Relaxed structures from a DFT study of the gas-phase ligand exchange PtH(CH3)(cod) + BH3 → PtH2(cod) + BH2CH3; cod: 1,5-cyclooctadiene

They can include metastable forms and fragments. Learned potentials proposed many of the starting structures.

The products' complex (1 B, 9 C, 19 H and 1 Pt atoms, singlet), relaxed in ωB97X-D3(BJ):
30
pbc="F F F"
Pt 0.792 0.006 0.27
C 3.865 -1.013 -0.982
H 4.223 -0.593 -0.028
H 4.402 -0.492 -1.793
H 4.189 -2.067 -1.02
C -0.504 0.144 1.911
H 0.062 0.056 2.846
C -0.435 1.41 1.249
H 0.186 2.17 1.735
C -1.559 1.969 0.375
H -2.53 1.634 0.768
H -1.568 3.066 0.466
C -1.41 1.607 -1.114
H -2.38 1.698 -1.635
H -0.736 2.335 -1.591
C -0.829 0.232 -1.373
H -0.243 0.122 -2.29
C -1.141 -0.919 -0.691
H -0.754 -1.858 -1.099
C -2.205 -1.017 0.387
H -2.688 -2.003 0.306
H -2.992 -0.279 0.181
C -1.653 -0.842 1.813
H -2.467 -0.552 2.503
H -1.277 -1.813 2.172
H 1.969 0.33 1.235
B 2.28 -0.888 -1.164
H 1.938 0.398 -1.094
H 1.788 -1.322 -2.184
H 1.68 -1.521 -0.158

The reactants' complex (1 B, 9 C, 19 H and 1 Pt atoms, singlet), relaxed in ωB97X-D3(BJ):
30
pbc="F F F"
Pt -0.84 -0.429 -0.189
C -2.371 -1.26 0.89
H -3.322 -1.134 0.354
H -2.179 -2.339 1.003
H -2.456 -0.811 1.892
C 1.224 -0.079 -1.211
H 1.168 -0.767 -2.06
C 0.497 1.084 -1.304
H -0.058 1.249 -2.232
C 0.578 2.266 -0.361
H 1.423 2.915 -0.656
H -0.334 2.862 -0.515
C 0.679 1.886 1.126
H 0.314 2.73 1.729
H 1.728 1.741 1.427
C -0.13 0.64 1.482
H -0.965 0.817 2.168
C 0.405 -0.682 1.476
H -0.058 -1.396 2.168
C 1.816 -1.061 1.071
H 1.817 -2.146 0.881
H 2.513 -0.895 1.913
C 2.317 -0.332 -0.188
H 3.104 -0.935 -0.664
H 2.79 0.624 0.078
H -1.18 -1.742 -1.455
B -1.943 -0.912 -2.103
H -1.395 -0.632 -3.144
H -3.025 -1.439 -2.157
H -2.118 0.175 -1.418
